Simulation summary

Formula & Space group & Theory & Result & experimental value \\
\hline
pyrochlore Hg$_2$Ru$_2$O$_7$ & - & r2SCAN & density 8.89 g/cm^3; E$_{compound}$ − E$_{competing}$ phases -59 meV atom⁻¹; energy of cohesion 3.90 eV/atom & - \\
La$_2$Au & P-62m & r2SCAN & density 8.78 g/cm^3; E$_{compound}$ − E$_{competing}$ phases 88 meV atom⁻¹; energy of cohesion 4.30 eV/atom; density of states at the Fermi level 1.23 per eV per atom & - \\
Y$_2$CdTe$_4$ & Pnma & r2SCAN+rVV10 & density 5.48 g/cm^3; E$_{compound}$ − E$_{competing}$ phases 34 meV atom⁻¹; energy of cohesion 4.18 eV/atom & - \\
CrH2 & Pnma & PBEsol & density 5.66 g/cm^3; density of states at the Fermi level 0.25 per eV per atom & - \\
MnF$_2$ & Pnma & r2SCAN+U+rVV10 & density 3.80 g/cm^3; E$_{compound}$ − E$_{competing}$ phases 62 meV atom⁻¹ & MnF2 (P42/mnm): density = 3.891 g/cm³ (298 K) \\
KRh$_2$Zn$_2$B & P4/mmm & r2SCAN & density 6.32 g/cm^3; E$_{compound}$ − E$_{competing}$ phases 110 meV atom⁻¹; energy of cohesion 3.74 eV/atom; density of states at the Fermi level 0.14 per eV per atom & - \\
YbPt & P6$_3$/mmc & PBE & density 12.82 g/cm^3; E$_{compound}$ − E$_{competing}$ phases 29 meV atom⁻¹; energy of cohesion 4.62 eV/atom; density of states at the Fermi level 2.03 per eV per atom & - \\
RbTlBr$_4$ & I4$_1$/a & r2SCAN+rVV10 & density 4.54 g/cm^3; E$_{compound}$ − E$_{competing}$ phases 6 meV atom⁻¹; energy of cohesion 2.60 eV/atom & - \\